DFT results

Compound  System  Functional  Length of the newly formed Si–F bond in the product [Å]  Length of the newly formed O–Cl bond in the product [Å]
α-cristobalite SiO2(101) with a surface fluorine density of 4.9 nm⁻²  etch step (*O)3SiF + ClF3(g) → (*O)2SiF2 + *OClF2 (ClF3 breaking the Si-O back bond), 1.63 nm² surface cell  r2SCAN+rVV10  1.58  1.82